DFT results

AgHg<sub>2</sub>ScSe<sub>4</sub> (I-42m) / SevenNet-l3i5 (machine-learned potential) (remark: without LO-TO splitting) / highest Γ-point phonon frequency 228 cm^-1
Zn<sub>2</sub>HgSbI<sub>3</sub> (Pm) / DFT-r2SCAN (remark: without LO-TO splitting) / highest Γ-point phonon frequency 222 cm^-1